crystal & symmetry & system & theory & remark & result \\
\hline
hydrolysis of the Si–N bond in the SiCN cluster model SiF3-N(CH3)2 by H2O in aqueous solution & - & neat H₂O, associative path, 3 added explicit H₂O & DLPNO-CCSD(T)/CBS//B3LYP-D4 plus ωB97M-V/SMD solvation & this method missed its lab check; in ωB97M-V/SMD it lies below a neighboring minimum, so is no barrier from that side; a structure keeps a stray imaginary mode & Gibbs energy ΔG of transition state 2 (transfer of hydrogen) relative to the infinitely separated reactants at 25 °C 40.4 kJ mol⁻¹ \\
hydroxylated rutile SnO2(110), with 4.7 terminal OH and 4.7 bridging OH per nm² & - & ordered monolayer of the silanetriol C10H7F17O3Si (O-H* + R-Si(OH)3 → O-Si(OH)2R* + H2O, R = 1H,1H,2H,2H-perfluorodecyl) & optB88-vdW on rev-vdW-DF2 geometries & not checked against measurements; sensitive to the slab's thickness; the silanes aren't cross-linked; a small difference, which magnifies errors & ΔE per added molecule (2.33 → 3.11 molecules/nm², ΔE < 0 favorable) -2.0 eV \\
surface decomposition of SiH3I* to SiH2I* + H* on the Si termination of Mo5Si3(110) & - & - & optB88-vdW//rev-vdW-DF2 & not checked against measurements & reaction energy for separately adsorbed reactants and products -0.82 eV \\
CuAl2 & I4/mcm & Ru-C pair (Ru on Cu's site and interstitial C), θ phase structure, 96-site supercell & PBEsol on rescaled r2SCAN geometries & not checked against measurements; only an order of magnitude, with no vibrational entropy & equilibrium log₁₀[c_pair/(c1 c2)] in dilute solution at 100 °C (c1 and c2 for unpaired atoms, all concentrations per host atom) 4.2; equilibrium log₁₀[c_pair/(c1 c2)] in dilute solution at 400 °C (c1 and c2 for unpaired atoms, all concentrations per host atom) 2.9 \\
anatase cell of 16 TiO2 units with B occupying 3 of the Ti sites and 1 of the interstitial sites & - & most favorable arrangement found, P1 symmetry, no external stress, a ≤ b in the ideal anatase frame & LDA & the same calculation in PBEsol on the r2SCAN+rVV10 structure missed its lab check & optical dielectric constant along the a axis 5.77; optical dielectric constant along the b axis 5.43; ε∞ (E ∥ c) 5.58 \\
hydroxylated α-cristobalite SiO2(101) (single silanols, 4.9 OH/nm²) & - & reaction O-H* + Sn(OMe)4 → O-Sn(OMe)3* + MeOH (first ligand exchange), 1.63 nm² surface cell & rev-vdW-DF2//r2SCAN+rVV10 & not checked against measurements & reactant adsorption energy (negative if bound) -1.46 eV; net energy change from isolated reactants to isolated products -0.85 eV; reaction energy from separated reactants to separated products at the most favorable site found -1.02 eV; relative energy of the adsorbed product state before desorption (separated reactants = 0) -1.54 eV; desorption energy of the gaseous byproduct 0.69 eV \\
[Ge(C2O4)(OH)4]2- + C2H2O4 = [Ge(C2O4)2(OH)2]2- + 2 H2O (aqueous) & - & ligand, in any protonation state: oxalate & ωB97M-V/SMD//B3LYP-D4 with 12 explicit outer waters plus a DLPNO-CCSD(T) correction found without them & not checked against measurements, and ωB97M-V/SMD's mean absolute error on binding constants is 2.5 log units & log K value for the reaction at 25 °C 12.4 \\
one Nb atom adsorbed on O-covered TiN(111) (1 ML O at the positions of the next N plane) & - & - & rev-vdW-DF2 & the same calculation in r2SCAN+rVV10 missed its lab check on barriers; an idealized termination & Ed (hopping, easiest direction) 1.609 eV \\
anatase titanium(IV) oxide & I41/amd, tetragonal & Cu_Ti, overall spin moment 2 μB when the defect charge is -1, 1 μB when it is -2 & HSE06 & the carrier changes its orbital on the way; the host also self-traps holes; such barriers missed their lab check, and real ones can be far lower & classical barrier to hole trapping by the defect in charge state -2, from configuration-coordinate curves 0.08 eV; hole capture barrier from Marcus theory (initial charge state -2) 0.09 eV \\
gas-phase ligand exchange Rh(Me-amd)(CO)2 + Zn(C2H5)2 → Rh(C2H5)(CO)2 + Zn(Me-amd)(C2H5) & - & Me-amd: N,N'-dimethylacetamidinate & ωB97M-V//ωB97X-D3(BJ) & - & Eckart tunneling coefficient of the highest-lying transition state at 100 °C 1; Eckart tunneling coefficient of the highest-lying transition state at 200 °C 1; Eckart tunneling coefficient of the highest-lying transition state at 300 °C 1; Eckart tunneling coefficient of the highest-lying transition state at 400 °C 1 \\
β-gallium sesquioxide & C2/m, monoclinic & C_O-V_O, charge -1, spin 1/2, on the O site with 3 Ga at a mean 1.91 Å and the O site with 4 Ga at a mean 2.01 Å, about Cs symmetry, nucleus: O with 3 Ga at 1.89 to 1.93 Å, 7.4 Å from the atom with the most spin & r2SCAN on HSE06 geometries & this charge is never the stable one; in a test radical the isotropic part was over 25% off the all-electron value & isotropic hyperfine interaction with the oxygen-17 nucleus -4.29 MHz; ¹⁷O dipolar hyperfine coupling T (A∥ = a_iso + 2T) -0.78 MHz \\
amorphous In-Zn oxide (In:Zn = 2:1) & - & H atom (neighbours In at 1.80 Å (which has 4 O), In at 2.12 Å (5 O); nearest O at 2.48 and 2.56 Å) at an O vacancy holding one H (charge +1; as H on metal; the missing O was bonded to 3 In and 1 Zn; nearest metals In at 2.3 Å, In at 2.4 Å, In at 2.4 Å, Zn at 2.7 Å and In at 2.9 Å) & LAK on r2SCAN geometries & such values missed their lab check, which had only other elements; a learned potential made the glass; the structure isn't a minimum in HSE06; includes a lasting rearrangement of the glass & ²H quadrupolar coupling constant (C_Q) 0.045 MHz; quadrupole asymmetry parameter η 0.62 \\